crystal & symmetry & case & functional & remark & result \\
\hline
RuIr & P-6m2 & (11-20) face, 8.1 Å slab & DFT-PBEsol & - & mean nearest-neighbour (NN) spacing 2.567 Å; film thickness measured between the outermost atomic centers 6.517 Å; shortest nearest-neighbor distance 2.566 Å \\
MgZnHgTe3 & Imm2 & (1 0 0) face, 11.2 Å slab & DFT-PBEsol & - & mean nearest-neighbour (NN) spacing 2.689 Å; film thickness measured between the outermost atomic centers 9.600 Å; shortest nearest-neighbor distance 2.583 Å \\
ordered Mg0.5Zn0.5O & P3m1 & (11-20) face, 6.5 Å slab & DFT-PBEsol & - & mean nearest-neighbour (NN) spacing 1.904 Å; film thickness measured between the outermost atomic centers 4.903 Å; shortest nearest-neighbor distance 1.862 Å \\
LiSbSe2 & P2_1/m & (0 1 0) face, 17.2 Å slab & DFT-PBE & - & mean nearest-neighbour (NN) spacing 2.633 Å; film thickness measured between the outermost atomic centers 14.47 Å; shortest nearest-neighbor distance 2.533 Å \\
ZnGeBr6 & R3 & freestanding sheet, 5-layer stack & PBE+D3(BJ) & - & mean nearest-neighbour (NN) spacing 2.525 Å; thickness d from the bottommost to the topmost atom 27.60 Å; average layer spacing d_avg 6.162 Å \\
CuPt-ordered InAs0.5Sb0.5 & - & (11-20) face, 6.7 Å slab & DFT-PBEsol & - & mean nearest-neighbour (NN) spacing 2.682 Å; film thickness measured between the outermost atomic centers 5.194 Å; shortest nearest-neighbor distance 2.615 Å \\
tantalum(IV) selenide & P6_3/mmc & freestanding sheet, 4-layer stack & PBE+D3(BJ) & - & mean nearest-neighbour (NN) spacing 2.596 Å; thickness d from the bottommost to the topmost atom 22.44 Å; average layer spacing d_avg 6.356 Å \\
Mn2AuAl & Pmmm & (1 1 0) face, 6.7 Å slab & DFT-PBEsol & - & mean nearest-neighbour (NN) spacing 2.641 Å; film thickness measured between the outermost atomic centers 4.642 Å; shortest nearest-neighbor distance 2.580 Å \\
NbTiO4 & I-4m2 & (1 0 0) face, 3.9 Å slab & DFT-PBEsol & - & mean nearest-neighbour (NN) spacing 1.866 Å; film thickness measured between the outermost atomic centers 2.312 Å; shortest nearest-neighbor distance 1.780 Å \\
Pt2Bi3Sb & R-3 & (0001) surface, 11.9 Å film & DFT-PBEsol & - & mean nearest-neighbour (NN) spacing 2.734 Å; film thickness measured between the outermost atomic centers 10.54 Å; shortest nearest-neighbor distance 2.701 Å \\
SnGeSSe & Pm & freestanding sheet, 2-layer stack & rVV10 & - & mean nearest-neighbour (NN) spacing 2.581 Å; thickness d from the bottommost to the topmost atom 8.250 Å; average layer spacing d_avg 5.508 Å \\
In3P2As & Imm2 & (1 0 0) face, 6.3 Å slab & DFT-r2SCAN & - & mean nearest-neighbour (NN) spacing 2.552 Å; film thickness measured between the outermost atomic centers 4.804 Å; shortest nearest-neighbor distance 2.518 Å \\
KNaLi2Te2 & Pmma & (1 1 0) face, 9.3 Å slab & DFT-PBEsol & - & mean nearest-neighbour (NN) spacing 2.857 Å; film thickness measured between the outermost atomic centers 7.501 Å; shortest nearest-neighbor distance 2.637 Å \\
bcc indium metal & - & (1 1 1) face, 14.3 Å slab & DFT-PBE & - & mean nearest-neighbour (NN) spacing 3.221 Å; film thickness measured between the outermost atomic centers 12.68 Å; shortest nearest-neighbor distance 3.169 Å \\
wurtzite gallium monophosphide & P6_3mc & (10-10) face, 6.7 Å slab & DFT-PBE & - & mean nearest-neighbour (NN) spacing 2.322 Å; film thickness measured between the outermost atomic centers 4.945 Å; shortest nearest-neighbor distance 2.281 Å \\
β-tritin tetranitride & P6_3/m & (0001) face, 3.4 Å slab & DFT-PBEsol & - & mean nearest-neighbour (NN) spacing 2.016 Å; film thickness measured between the outermost atomic centers 3.022 Å; shortest nearest-neighbor distance 2.002 Å \\
Ca3In2As4 & Pnnm & (001) surface, 4.3 Å film & DFT-PBEsol & - & mean nearest-neighbour (NN) spacing 2.690 Å; film thickness measured between the outermost atomic centers 3.232 Å; shortest nearest-neighbor distance 2.598 Å \\
ZrTiTe4 & P2/m & sheet, 1 layer & PBE+D3(BJ) & - & mean nearest-neighbour (NN) spacing 2.802 Å; thickness d from the bottommost to the topmost atom 3.640 Å; unit cell dimension a 3.782 Å; unit-cell parameter b 6.602 Å \\
NaSbTe2 & P3m1 & (11-20) face, 10.4 Å slab & DFT-PBEsol & doubtful: the cells may differ in a second way, such as a distortion that only some of them made, so their differences needn't come from the stated change & mean nearest-neighbour (NN) spacing 2.838 Å; shortest nearest-neighbor distance 2.713 Å \\
ordered HfGe0.5Si1.5 & C2 & (1 0 0) face, 4.4 Å slab & DFT-PBEsol & - & mean nearest-neighbour (NN) spacing 2.508 Å; film thickness measured between the outermost atomic centers 2.483 Å; shortest nearest-neighbor distance 2.427 Å \\
Pb3Sn & - & (0001) film, about 11 Å thick, with Ge for the outermost Pb & DFT-PBEsol & - & mean nearest-neighbour (NN) spacing 2.959 Å; thickness d from the bottommost to the topmost atom 8.041 Å; shortest interatomic distance between a substituted site and the remainder of the film 2.913 Å \\
Ca3Au & Pnma & (1 0 0) face, 7.8 Å slab & DFT-PBEsol & - & mean nearest-neighbour (NN) spacing 3.067 Å; film thickness measured between the outermost atomic centers 6.104 Å; shortest nearest-neighbor distance 3.029 Å \\
AuScO2 & P6_3/mmc & (10-10) face, 8.4 Å slab & DFT-PBEsol & - & mean nearest-neighbour (NN) spacing 2.028 Å; film thickness measured between the outermost atomic centers 7.298 Å; shortest nearest-neighbor distance 1.998 Å \\
TaMo3N4 & C2/m & (0 1 0) face, 4.3 Å slab & DFT-PBEsol & - & mean nearest-neighbour (NN) spacing 2.079 Å; film thickness measured between the outermost atomic centers 2.704 Å; shortest nearest-neighbor distance 2.044 Å \\